First-principles data

Calculations on B2 MnPd in Pm3̄m with PBEsol+DMFT (remark: not the ground state) yield a largest lasting moment of a d shell in the paramagnet of 3.932 μB and a largest instantaneous moment of a d shell of 4.014 μB. With PBEsol+DMFT, we obtain for V3Fe2Pt in P3m1 a largest lasting moment of a d shell in the paramagnet of 1.598 μB, a largest instantaneous moment of a d shell of 2.311 μB and a mass enhancement of the quasiparticles of 2.088. With PBEsol+DMFT, we obtain for SrCr2O5 in P21/m a largest lasting moment of a d shell in the paramagnet of 1.914 μB and a largest instantaneous moment of a d shell of 2.288 μB. Calculations on Sr₂Cr₃O₅ in Cmmm with PBEsol+DMFT yield a largest lasting moment of a d shell in the paramagnet of 3.833 μB and a largest instantaneous moment of a d shell of 3.902 μB. Calculations on Fe₂YO in Imma with PBEsol+DMFT (remark: doubtful: the result may have an error that comes from the set-up or the analysis) yield a largest lasting moment of a d shell in the paramagnet of 1.223 μB, a largest instantaneous moment of a d shell of 2.025 μB and a mass enhancement of the quasiparticles of 2.721. Calculations on CoPd2AuIn2 in P-4m2 with PBEsol+DMFT yield a largest lasting moment of a d shell in the paramagnet of 1.745 μB and a largest instantaneous moment of a d shell of 1.906 μB. Calculations on Pd₄Tl₃ in R3̄ with PBEsol+DMFT yield a largest lasting moment of a d shell in the paramagnet of 0.008 μB, a largest instantaneous moment of a d shell of 0.638 μB and a mass enhancement of the quasiparticles of 1.002. Calculations on MnFe3Co3 in Fmm2 (+2.4% uniaxial strain along [010]) with PBEsol+DMFT yield a largest lasting moment of a d shell in the paramagnet of 3.038 μB and a largest instantaneous moment of a d shell of 3.348 μB.